The (001) facet of orthorhombic MnFe$_2$ (Fmmm, #69) (t$_{film}$ = 12.1 Å) was studied in PBE, where its specific surface energy equals 2.51 J/m². Within PET-OMat-S (machine-learned potential), orthorhombic Fe$_2$CoCu (Pmmm, #47) is found to have an atomic volume of 11.4 Å³/atom.